Simulation summary

| Compound | Case | Method | Remark | Quadrupole coupling constant C_Q of ¹¹⁵In [MHz] |
|---|---|---|---|---|
| amorphous In-Zn oxide (In:Zn = 5:1) | In atom (bonded to 5 O at 2.07 to 2.28 Å) (the higher in coupling of 2 such), defect-free, quenched sample 6 | r2SCAN with semicore states | such values missed their lab check, which had only other elements; a learned potential made the glass | -135 |